| crystal | space group | functional | result |
|---|---|---|---|
| Nb2Zn2Al | #65 | r²SCAN | Im ε_inter at ħω = 0.5 eV 49; Im ε_inter at ħω = 0.75 eV 38; Im ε_inter at ħω = 1 eV 28; Im ε_inter at ħω = 1.25 eV 28; Im ε_inter at ħω = 1.5 eV 27; Im ε_inter at ħω = 2 eV 23 |
| LaPd4As2 | #136 | r²SCAN | Im ε_inter at ħω = 3 eV 10; Im ε_inter at ħω = 5 eV 7.3 |
| Sr2Mg2Zn15 | #166 | r²SCAN | Im ε_inter at ħω = 0.5 eV 137; Im ε_inter at ħω = 0.75 eV 66; Im ε_inter at ħω = 1 eV 40; Im ε_inter at ħω = 1.25 eV 37; Im ε_inter at ħω = 1.5 eV 40; Im ε_inter at ħω = 2 eV 28 |
| La6Ag2Zn | P-3m1 | r²SCAN | Im ε_inter at ħω = 0.5 eV 94; Im ε_inter at ħω = 0.75 eV 49; Im ε_inter at ħω = 1 eV 34; Im ε_inter at ħω = 1.25 eV 32; Im ε_inter at ħω = 1.5 eV 28; Im ε_inter at ħω = 2 eV 20 |